Q: What does r2SCAN give for the (110) surface of Ti3FeN (Cmcm) (5.7 Å film)?
A: The density of states within about 0.2 eV of the Fermi level is 0.699 states/eV per atom.

Q: What does r2SCAN give for the (10-10) facet of InAg3Mg2 (P-3m1) (8.1 Å slab) (remark: doubtful)?
A: The density of states within about 0.2 eV of the Fermi level is 0.287 states/eV per atom.

Q: What does v2-sregTM give for the (100) facet of La2Mg (Cmcm) (7.6 Å slab)?
A: The density of states within about 0.2 eV of the Fermi level is 1.249 states/eV per atom.

Task: estimate the r2SCAN result for the (100) facet of Al6Au2Pd (Immm) (4.2 Å slab).
Answer: density of states within about 0.2 eV of the Fermi level 0.540 states/eV per atom

Q: What does PBEsol+D3(BJ) give for a film, in (100) orientation, of ZnCuMg4 (with a thickness of about 13 Å)?
A: The density of states within about 0.2 eV of the Fermi level is 0.429 states/eV per atom.

Q: What does r2SCAN+rVV10 give for AlMo6Ti2 (C2/m)?
A: The density of states within about 0.2 eV of the Fermi level is 0.748 states/eV per atom.

Q: What does r2SCAN give for Pd2LaSb2 (P4/nmm)?
A: The density of states within about 0.2 eV of the Fermi level is 0.348 states/eV per atom.

Task: estimate the PBEsol result for the (100) facet of Mo4W2Nb (I4mm) (6.3 Å slab) (remark: doubtful: the cells may differ in a second way, such as a distortion that only some of them made, so their differences needn't come from the stated change).
Answer: density of states within about 0.2 eV of the Fermi level 1.051 states/eV per atom

Task: estimate the r2SCAN result for the (100) facet of Ge9C (Imm2) (5.8 Å slab).
Answer: density of states within about 0.2 eV of the Fermi level 0.330 states/eV per atom

Q: What does HSEsol give for RhLa3Se2 (I4/mmm)?
A: The density of states within about 0.2 eV of the Fermi level is 0.550 states/eV per atom.

Q: What does PBEsol give for a film, in (001) orientation, of Al2Cr (about 12 Å thick, with gallium in place of the outermost aluminum)?
A: The density of states within about 0.2 eV of the Fermi level is 0.634 states/eV per atom, the spin polarisation near the Fermi level is 26.05 % and the largest spin moment on one atom is 3.018 μB.

Task: estimate the PBEsol result for the (100) surface of HfNbTi2O8 (Cmmm) (9.9 Å film).
Answer: density of states within about 0.2 eV of the Fermi level 0.328 states/eV per atom, spin polarisation near the Fermi level 34.18 % and largest spin moment on one atom 0.505 μB